Computed values

GaN:Lu (41.7 cat%), layered hexagonal structure with the layers fixed flat, cell and ions relaxed to zero stress, single Ga₂₈Lu₂₀N₄₈ SQS cell by HSE06 on r2SCAN+rVV10 geometries (remark: not checked against measurements) -> relative energy with respect to the wurtzite phase 184.8 meV per formula unit